Cu2(BF4)F3 (space group P-1) / r2SCAN+U+rVV10 / density: 3.68 g/cm³ / energy above competing phases: 42 meV/atom
TiNb$_{3}$Te$_{3}$I$_{5}$ (space group Cm) / r2SCAN+rVV10 / density: 6.20 g/cm³ / energy above competing phases: 39 meV/atom / cohesive energy: 4.01 eV/atom
YSc$_{4}$N$_{4}$ (space group I4/m) / PBEsol / density: 4.53 g/cm³ / energy above competing phases: 43 meV/atom / states at Fermi level: 0.34 per eV per atom
HgIn$_{2}$Te$_{3}$Se (space group P1) / r2SCAN+rVV10 / density: 6.31 g/cm³ / energy above competing phases: 8 meV/atom / cohesive energy: 2.74 eV/atom
Mg$_{3}$VS$_{4}$ (space group P$\bar{6}$m2) / r2SCAN+rVV10 / density: 3.07 g/cm³ / energy above competing phases: 22 meV/atom / cohesive energy: 4.42 eV/atom
MnNiSn (space group F-43m) / r2SCAN / density: 7.52 g/cm³ / energy above competing phases: -5 meV/atom / cohesive energy: 3.91 eV/atom / states at Fermi level: 0.60 per eV per atom
Be$_{2}$GaC (space group R$\bar{3}$m) / r2SCAN / density: 4.29 g/cm³ / cohesive energy: 4.67 eV/atom / states at Fermi level: 0.096 per eV per atom
Cu2Be7SnTe10 (space group P-421m) / r2SCAN / density: 5.39 g/cm³ / energy above competing phases: 29 meV/atom / cohesive energy: 3.37 eV/atom
LiMgAgSi (space group F$\bar{4}$3m) / r2SCAN+rVV10 / density: 4.40 g/cm³ / energy above competing phases: 95 meV/atom / cohesive energy: 2.98 eV/atom / states at Fermi level: 0.05 per eV per atom
Rb$_{3}$Ca$_{2}$VMo$_{2}$O$_{12}$ (space group Cc) / r2SCAN / density: 3.72 g/cm³ / energy above competing phases: 10 meV/atom / cohesive energy: 5.43 eV/atom
Sr$_{2}$AlSiO$_{6}$ (space group Fm$\bar{3}$m) / r2SCAN / density: 5.23 g/cm³ / energy above competing phases: 169 meV/atom / cohesive energy: 5.87 eV/atom / states at Fermi level: 0.40 per eV per atom
Be$_{3}$SiAs$_{2}$Te$_{2}$ (space group Cmm2) / r2SCAN / density: 4.62 g/cm³ / energy above competing phases: 94 meV/atom / cohesive energy: 3.58 eV/atom
FeCoB (space group P4/mbm) / r2SCAN / density: 7.84 g/cm³ / cohesive energy: 5.40 eV/atom / states at Fermi level: 0.68 per eV per atom
Li2Ni3TiO8 (space group P212121) / r2SCAN+U / density: 4.51 g/cm³ / energy above competing phases: 38 meV/atom
Zr$_{6}$RuOs$_{2}$ (space group I4/mmm) / revTPSS / density: 10.12 g/cm³ / states at Fermi level: 0.98 per eV per atom
InGa3N4 (space group P63mc) / r2SCAN / density: 6.38 g/cm³ / energy above competing phases: 28 meV/atom / cohesive energy: 4.22 eV/atom
Y$_{4}$Sb$_{3}$O$_{12}$(AsO$_{4}$) (space group C2) / r2SCAN / density: 5.87 g/cm³ / energy above competing phases: 51 meV/atom / cohesive energy: 5.59 eV/atom
Ag$_{6}$Zn$_{3}$Si$_{5}$Te$_{12}$ (space group R3) / r2SCAN / density: 5.56 g/cm³ / energy above competing phases: 46 meV/atom / cohesive energy: 2.95 eV/atom
ordered Ga$_{0.5}$Al$_{1.5}$Se$_{3}$ (space group P3) / r2SCAN / density: 3.16 g/cm³ / energy above competing phases: 13 meV/atom / cohesive energy: 3.79 eV/atom
Ti$_{2}$MoGeC (space group Cmcm) / PBEsol / density: 6.90 g/cm³ / energy above competing phases: 42 meV/atom / states at Fermi level: 0.47 per eV per atom
Ac$_{2}$O$_{2}$Te (space group I4/mmm) / r2SCAN+rVV10 / density: 8.38 g/cm³ / energy above competing phases: -244 meV/atom / cohesive energy: 6.50 eV/atom
CaNbO2N (space group Pmc21) / r2SCAN / density: 4.80 g/cm³ / energy above competing phases: 8 meV/atom / cohesive energy: 6.34 eV/atom
CaAlBS$_{4}$ (space group Ama2) / r2SCAN / density: 2.46 g/cm³ / energy above competing phases: 33 meV/atom / cohesive energy: 4.70 eV/atom
CuAlCr$_{2}$Rh$_{2}$S$_{8}$ (space group Imm2) / r2SCAN / density: 4.51 g/cm³ / energy above competing phases: 0 meV/atom / cohesive energy: 4.38 eV/atom
TiMo$_{3}$N$_{4}$ (space group Fmm2) / r2SCAN / density: 8.21 g/cm³ / cohesive energy: 5.95 eV/atom / states at Fermi level: 0.331 per eV per atom
PbZr$_{4}$S$_{7}$ (space group R$\bar{3}$m) / r2SCAN+rVV10 / density: 4.86 g/cm³ / energy above competing phases: 69 meV/atom / cohesive energy: 5.67 eV/atom / states at Fermi level: 0.38 per eV per atom
Hf4CN3 (space group Pm-3m) / r2SCAN / density: 13.53 g/cm³ / energy above competing phases: 12 meV/atom / cohesive energy: 7.72 eV/atom / states at Fermi level: 0.26 per eV per atom
Sb$_{2}$SeS$_{2}$ (space group Pnma) / r2SCAN+rVV10 / density: 5.05 g/cm³ / energy above competing phases: 8 meV/atom / cohesive energy: 3.19 eV/atom
Ru$_{2}$BeSi (space group Fm$\bar{3}$m) / r2SCAN / density: 8.63 g/cm³ / energy above competing phases: -17 meV/atom / cohesive energy: 5.83 eV/atom / states at Fermi level: 0.63 per eV per atom
Ba$_{4}$In$_{10}$Sn$_{13}$ (space group I$\bar{4}$3m) / r2SCAN / density: 6.02 g/cm³ / energy above competing phases: 19 meV/atom / cohesive energy: 3.07 eV/atom / states at Fermi level: 0.55 per eV per atom
TlSb (thallium antimonide) (space group Pm$\bar{3}$m) / r2SCAN+rVV10 / density: 9.57 g/cm³ / energy above competing phases: 215 meV/atom / cohesive energy: 2.38 eV/atom / states at Fermi level: 0.54 per eV per atom
ordered Cd$_{0.75}$Zn$_{0.25}$Se (space group P$\bar{4}$3m) / r2SCAN / density: 5.49 g/cm³ / energy above competing phases: 9 meV/atom / cohesive energy: 2.63 eV/atom